{"formula": "copper zinc beryllium oxide (Cu3ZnBeO5)", "sg": "Pmna", "xc": "r2SCAN+U", "theoretical direct gap E_g^dir [eV]": 1.82}
{"formula": "BaB5O7N", "sg": "P2_1", "xc": "diffusion Monte Carlo on cohesion (with LDA's fixed nodes)", "DMC atomization energy per atom [eV atom⁻¹]": 6.67}
{"formula": "RuSe2", "sg": "Pa-3", "case": "(100) surface", "xc": "r2SCAN+rVV10", "surface energy σ [J/m2]": 1.32}
{"formula": "CdCuSi3As5", "sg": "Cc", "xc": "r2SCAN+rVV10", "magnetization M [Bohr magnetons per atom]": 0.00}
{"formula": "zinc tungsten nitride (ZnWN2)", "sg": "P3m1", "xc": "hybrid DFT (HSE06)", "theoretical direct gap E_g^dir [eV]": 1.84}
{"formula": "Ti3Se", "sg": "Pm-3n", "xc": "DFT (r2SCAN)", "crystallographic density D_x [g/cc]": 5.89, "decomposition energy (negative if stable) [meV per atom]": 297, "cohesive energy [eV atom⁻¹]": 4.55, "D(E_F) [per eV per atom]": 1.19}
{"formula": "nickel hafnium oxide (Ni3HfO5)", "sg": "Pmma", "xc": "r2SCAN+U", "magnetization M [Bohr magnetons per atom]": 0.00}
{"formula": "Al2GaCuPN5", "sg": "P1", "xc": "hybrid DFT (HSE06)", "theoretical energy band gap [eV]": 3.27}